With r2SCAN+rVV10, we obtain for the (001) surface of Zr2SeS3 (Pmn21) (ending in 2 S over 2 Zr, from the bulk band edges) an electron affinity of 5.2 eV.
With r²SCAN, we obtain for a (0001) slab of rhombohedral Ca2Hf7O16 (R-3, #148) (top layer 3 O, then 3 Hf, from the bulk band edges) an electron affinity of 1.7 eV.
Calculations on a (100) slab of tetragonal MgCdS2 (P-4m2, #115) (top layer MgS, then CdS, from the bulk band edges) with HSE06 yield an electron affinity of 3.6 eV.
Calculations on a (100) slab of orthorhombic HgCd2SeS2 (Cmc2_1, #36) (top layer CdS, then CdS, from the bulk band edges) with r2SCAN+rVV10 yield an electron affinity of 5.3 eV.